We ran DFT-LDA on Al3GaN2As2 in Cmm2 (remark: doubtful: it includes the strain energy of another functional's geometry) and found that its formation energy is -0.6 eV/atom.